First-principles data

* diamond cubic Si (Fd-3m), vacancy of Si next to interstitial Li, charge +1, spin 1, about Cs symmetry: r2SCAN on HSE06 geometries summed spin population Σρ(Li) 0.29 electrons, summed spin population Σρ(Si) 1.71 electrons
* α-quartz SiO$_{2}$, defect pair of Li in an interstitial position and a vacancy on the Si sublattice, charge state -2, total spin 1/2, approximate point group C1: HSE06 (remark: HSE06, which gave the structure, may spread the hole too far) summed spin population Σρ(Li) -0.01 electrons, summed spin population Σρ(O) 0.99 electrons, summed spin population Σρ(Si) 0.01 electrons